DFT results

[r2SCAN+U] Cl4Na2Ti (Pbam): effective mass of holes in the c direction = 13 m_0, m*_h,b = 16 m_0, hole effective mass along [100] = 19 m_0
[r2SCAN+rVV10] AsAuK2 (Cmcm): m*_h,b = 1.6 m_0, effective mass of holes in the c direction = 2.2 m_0, hole effective mass along [100] = 6.3 m_0